Ni4ZnO5 (C2/m), (100) surface, 4.3 Å film / DFT-r2SCAN (remark: not the ground state; doubtful) / work function: 6.6 eV
Ti2SnN, (11-20) film, ≈8-Å-thick layer, indices in the ordered crystal's lattice basis / DFT-r2SCAN / work function: 3.7 eV
Cr3Al4(100) (I4/mmm), film thickness 7.5 Å / MVS (remark: doubtful) / work function: 3.9 eV
Ta2NbMo8 (C2/m), (001) surface, 20.5 Å film / DFT-PBEsol / work function: 3.9 eV
LaZnAsN(11-20) (R3m), film thickness 7.9 Å / mBEEF / work function: 4.1 eV
La4N2O, (11-20) film, about 9 Å thick (on the ordered crystal's own axes), with Gd for the outermost La / DFT-PBEsol / work function: 2.6 eV
Rh2Co3(101) (I4/mmm), film thickness 10.3 Å / DFT-r2SCAN (remark: doubtful) / work function: 4.6 eV
CdSnSeTe (R3m), sheet, layer count 3 / rev-vdW-DF2 (remark: doubtful) / work function: 4.7 eV